{"formula": "bare Co(0001)", "case": "ordered monolayer of the carboxylic acid C13H23F3O2 (R-COOH → RCOO* + ½ H2, R = 12,12,12-trifluorododecyl), 3.17 molecules per nm², 1 per cell", "xc": "optB88-vdW on rev-vdW-DF2 geometries", "remark": "this kind of calculation missed its lab check; such changes were mostly too negative; noisy by about 0.05 eV", "work function change upon coating [eV]": -0.56}
{"formula": "Ni", "sg": "Fm-3m, no. 225", "case": "unsupported (110) film with a thickness of 0.49 nm, made, 4-atomic-layer-thick film", "xc": "r2SCAN on rescaled PBEsol geometries", "maximum atomic magnetic moment [μ_B]": 0.89, "minimum local magnetic moment (negative if antiparallel to the largest) [μ_B]": 0.67, "sum of local magnetic moments per 4-atom cell [μ_B]": 3.12}
{"formula": "hydroxylated α-cristobalite SiO2(101) with 4.9 single silanols per nm²", "case": "reaction O-MoCl4* + H2O2 → O-MoCl3(OOH)* + HCl (co-reactant's ligand exchange; following O-H* + MoCl5 → O-MoCl4* + HCl; the grafted Mo is bonded to one O of the surface), 1.63 nm² surface cell", "xc": "RPBE//r2SCAN+rVV10", "remark": "not checked against measurements; other bonds change too", "E_rxn (separated products vs. separated reactants) [eV]": 0.08, "reaction energy ΔE, separated reactants → adsorbed products (before desorption) [eV]": 0.34, "desorption energy of the gaseous product [eV]": -0.26}
{"formula": "the gas-phase ligand exchange MoCl4 + GeH4 → MoHCl3 + GeH3Cl", "xc": "CCSD(T)//ωB97X-D3(BJ)", "remark": "not checked against measurements; its basis overbinds saddles with such heavy atoms, so the barrier is probably too low", "Δ‡H at 298 K (triplet PES, referenced to separated reactants) [kJ/mol]": 103.8}
{"formula": "Al(CH3)2Cl on Rh(100)", "xc": "r2SCAN+rVV10//rev-vdW-DF2", "remark": "the same calculation in rev-vdW-DF2 missed its lab check on binding energies; some starts fell apart, so it may be short-lived", "adsorption Gibbs free energy ΔG_ads(T, p) at T = 200 °C and p = 10 Pa, harmonic approximation [eV]": -1.34, "adsorption Gibbs free energy ΔG_ads(T, p) at T = 300 °C and p = 10 Pa, harmonic approximation [eV]": -1.06, "adsorption Gibbs free energy ΔG_ads(T, p) at T = 400 °C and p = 10 Pa, harmonic approximation [eV]": -0.78}
{"formula": "O interstitial (O_i) near the interface, m-HfO2(001) on a-SiO2", "case": "2.2 Å into the monoclinic HfO2 from interface 1, bonded to 2 Hf + 1 O at charge +2, bonded to 2 Hf + 1 Si at charge -2", "xc": "HSE06 hybrid DFT", "remark": "one site in one model; not converged with the cell's size; its depth differs with its charge; this method missed its lab check", "defect level (+2/+1) measured from the valence band edge of monoclinic HfO2 [eV]": 1.15, "(+2/+1) trap depth below the conduction band of monoclinic HfO2 (EC − ET) [eV]": 4.54, "E(+2/+1) − EV, with EV of amorphous SiO2 [eV]": 1.69, "EC − Et (+2/+1, a-SiO2) [eV]": 5.78}
{"formula": "the reaction Ta(Cp)* + H* → Ta* + CpH* on N-terminated ε-TaN(10-11)", "xc": "rev-vdW-DF2", "remark": "this method missed its lab check; only an estimate, as no saddle converged", "activation barrier with respect to the separately adsorbed reactants [eV]": 4.23}
{"formula": "non-crystalline In-Zn oxide of metal composition In:Zn = 5:1", "case": "In atom (bonded to 6 O; 3.97 Å from the defect) at an O vacancy holding one H (charge +1; as H on metal; the missing O was bonded to 3 In and 1 Zn; nearest metals In at 2.1 Å, In at 2.2 Å, In at 2.6 Å, Zn at 3.3 Å and In at 3.4 Å)", "xc": "LAK on r2SCAN geometries", "remark": "such values missed their lab check, which had only other elements; a learned potential made the glass", "QCC C_Q for In-115 [MHz]": -302}
{"formula": "aqueous cleavage of the Si-Si bond of SiF3-SiF3 (a cluster model of silicon) by F⁻", "case": "with 3 extra explicit water molecules and 1 M etchant, via an associative route", "xc": "LC-ωPBE-D3(BJ)/SMD//B3LYP-D4", "remark": "this method missed its lab check; the change with temperature is unreliable", "common logarithm of the transition-state theory (TST) rate per bond per second in 1 molar etchant at 80 °C": 3.3}
{"formula": "Sc- and Cl-doped o-Hf0.5Zr0.5O2 (Pca2₁), Sc on 6.25% of cation sites and Cl on 3.12% of anion sites", "case": "unstressed, one Hf15Zr15Sc2O62Cl2 special quasi-random structure, single-domain, long axis labelled 1, positive 3 along the polarization relative to the fluorite parent phase", "xc": "HSE06 hybrid DFT", "remark": "not checked against measurements", "elastic stiffness coefficient c44 (Voigt notation) [GPa]": 87, "elastic stiffness coefficient c55 (Voigt notation) [GPa]": 78, "elastic stiffness coefficient c66 (Voigt notation) [GPa]": 116}
{"formula": "zinc-blende GaP", "sg": "F-43m, no. 216", "case": "point defect Pd_{Ga}, charge -3, atom: Ga with 4 P at 2.30 to 2.38 Å, 3.8 Å from the defect", "xc": "r2SCAN ΔSCF", "remark": "such values missed their lab check, which had only other elements; one k-point can split like atoms by about 0.3 eV", "Ga 2p core-level shift relative to the perfect crystal [eV]": -1.07, "initial-state contribution to the Ga 2p core-level shift relative to the perfect crystal [eV]": -1.01, "screening contribution to the Ga 2p binding-energy shift with respect to the pristine crystal [eV]": -0.06}
{"formula": "Au", "sg": "Fm-3m, no. 225", "case": "Au interstitial at the 1/2⟨110⟩ edge dislocation, b = 1/2⟨110⟩, ξ ∥ ⟨112⟩, (111) glide plane, defect repeated periodically every 10.0 Å along the line", "xc": "r2SCAN on PBEsol geometries", "remark": "this method missed its lab check in other metals; may not be converged with the cell's size", "segregation energy to the dislocation, sign chosen so that positive means attraction [eV]": 1.92}
{"formula": "gas-phase protolysis Mo(CH2CHCH2)Cp(CO)2 + CH3CH(CH3)OH → Mo(CH3CH(CH3)O)Cp(CO)2 + CH3CHCH2", "xc": "transition-state theory with Eckart tunneling on ωB97M-V//ωB97X-D3(BJ)", "remark": "this method missed its lab check on rates", "log₁₀ of the rate coefficient in cm³ molecule⁻¹ s⁻¹ at 100 °C in the high-pressure limit": -28.4, "log₁₀ of the rate coefficient in cm³ molecule⁻¹ s⁻¹ at 200 °C in the high-pressure limit": -25.8, "log₁₀ of the rate coefficient in cm³ molecule⁻¹ s⁻¹ at 300 °C in the high-pressure limit": -24.0, "log₁₀ of the rate coefficient in cm³ molecule⁻¹ s⁻¹ at 400 °C in the high-pressure limit": -22.7}
{"formula": "In2O3 (Ia-3) doped with selenium to 9.5×10²⁰ cm⁻³ (2.08% of the oxygen sites)", "case": "periodic dopants in charge state q = 0, undoped lattice parameters from r2SCAN, w/o SOC", "xc": "LAK on r2SCAN geometries", "remark": "not checked against measurements", "folding-corrected conduction band slope dE/dk relative to the undoped band's, at the energy one electron per dopant would fill up to": 1, "unfolded conduction-band spectral weight at the Fermi level expected for one electron per dopant [%]": 96, "Se character of the CB (at EF for 1 e⁻ per dopant) [%]": 1.4, "CB weight on replaced host atom (undoped, at EF for n = N_dopant) [%]": 0.9}
{"formula": "amorphous Ta2O5 bearing 4.7 OH per nm², with adsorbed MoO2Cl2", "case": "0.79 intact molecules per nm²", "xc": "r2SCAN+rVV10", "remark": "distant slab atoms move, so it may depend on the cell's size; one small patch, and a learned potential made the glass; the surface is metastable, as it has a lower form", "adsorption-induced deformation energy of the surface [eV]": 2.06, "adsorbate distortion energy [eV]": 2.44, "interaction energy of adsorbate and substrate frozen in their adsorbed geometries [eV]": -6.09, "nonlocal dispersion contribution to the adsorption energy [eV]": -0.48, "change in zero-point energy upon adsorption [eV]": 0.04, "maximum adsorbate vibrational wavenumber (harmonic approximation) [cm^-1]": 1035}
{"formula": "NiSi", "sg": "Pnma, no. 62", "case": "I hopping between interstitial positions, in its stable configuration I displaces Si and occupies its site, along [010], where diffusion is fastest, HI and H2 partial pressures of 1 bar each, dilute limit assumed, compound formation neglected", "xc": "r2SCAN + harmonic transition-state theory", "remark": "not checked against measurements; the lowest interstitial has a host atom off its site, which may take a high barrier to reach; the small cell strains the interstitial, raising its energy; the small cell strains the saddle, raising its energy; one saddle of the network is mostly a move of host atoms, with an assumed prefactor", "log10 P (permeability in atoms/m/s, T = 100 °C)": -108.0, "log10 P (permeability in atoms/m/s, T = 400 °C)": -52.4, "log10 P (permeability in atoms/m/s, T = 800 °C)": -26.6}
{"formula": "interstitial-type O defect near the boundary of non-crystalline HfO2 on non-crystalline In3GaZn2O8", "case": "z = 5.1 Å into a-HfO2 (z = 0 at interface 1), bonding neighbors: q = +2, 3 Hf + 1 O, and q = -2, 3 Hf", "xc": "HSE06 hybrid DFT", "remark": "one site in one model; includes a wider rearrangement of the stack; the defect moves or rebonds away from this site; this method missed its lab check; includes rebonding", "mass-weighted structural difference between the equilibrium geometries in charge states 0 and -2 [amu^½ Å]": 12.4}
{"formula": "transition state of the gas-phase ligand metathesis of BH(CH3)2 with SiH4 yielding BH2CH3 and SiH3CH3", "case": "reaction path with spin multiplicity 1", "xc": "ωB97X-D3(BJ)", "Si-C distance (forming bond) [Å]": 2.06, "Mayer bond index for the forming Si-C bond": 0.61}
{"formula": "H interstitial near the SiO2/4H-SiC(11-20) interface", "case": "1.5 Å from interface 1 inside 4H-SiC, 1 C + 1 Si bonds in charge state +1, 2 Si bonds in charge state -1", "xc": "r2SCAN meta-GGA", "remark": "one site in one model; the same calculation in HSE06 missed its lab check", "+1/-1 CTL referenced to the 4H-SiC VBM [eV]": 1.59}
{"formula": "hydroxylated hexagonal La2O3(0001) surface with 10.0 OH/nm²", "case": "band of the Hf-O stretch of O bonded to Hf and three La (mixed with the La-O stretch of O bonded to Hf and three La; one mode per cell) at the reacting site after the step O-H* + HfCl4 → O-HfCl3* + HCl, cell area 1.2 nm²", "xc": "DFT (PBEsol)", "remark": "not checked against measurements; one of several forms of this termination; the product may have lower forms; rough, from few k-points", "IIR per cell (in-plane, x + y) [km/mol]": 72}
{"formula": "wurtzite GaN", "sg": "P63mc, no. 186", "case": "(Li_{Ga}–Zn_{Ga}) defect complex, charge -1, spin 1, about Cs symmetry, nucleus: Ga with 4 N at 1.92 to 1.96 Å, 4.78 Å from the atom with the most spin, mean of 2 alike", "xc": "HSE06 hybrid DFT", "remark": "the isotropic part lacks core polarization", "isotropic hyperfine parameter a(⁶⁹Ga) [MHz]": -50.6, "dipolar hyperfine coupling T(⁶⁹Ga) (A∥ = A_iso + 2T) [MHz]": -0.54}
{"formula": "CH3OH* decomposition to CH2OH* and H* on the (10-15) face of ruthenium carrying 1.8 acetylacetonate groups per square nanometer", "case": "1.69 nm² cell, acac: acetylacetonate", "xc": "RPBE//rev-vdW-DF2", "remark": "not checked against measurements", "reaction energy for separately adsorbed reactants and products [eV]": -0.12}
{"formula": "the gas-phase protolysis ScCl3 + CH3C(O)OH → Sc(CH3C(O)O)Cl2 + HCl", "xc": "ωB97M-V//ωB97X-D3(BJ)", "remark": "this method missed its lab check on transition metals' reaction enthalpies", "298 K reaction enthalpy [kJ/mol]": -70.8, "ΔG_rxn (100 °C, 1 bar) [kJ/mol]": -60.2, "ΔG_rxn (200 °C, 1 bar) [kJ/mol]": -57.3, "ΔG_rxn (300 °C, 1 bar) [kJ/mol]": -54.4, "ΔG_rxn (400 °C, 1 bar) [kJ/mol]": -51.7}
{"formula": "In2O3 (amorphous)", "case": "In atom (bonded to 6 O; 2.85 Å from the defect) at interstitial H (charge +1; as a hydroxyl; nearest metals In at 2.5 Å, In at 2.6 Å, In at 2.7 Å, In at 2.8 Å and In at 2.9 Å)", "xc": "r2SCAN meta-GGA", "remark": "such values missed their lab check, which had only other elements; a learned potential made the glass", "QCC C_Q for In-115 [MHz]": -224, "quadrupolar asymmetry": 0.15}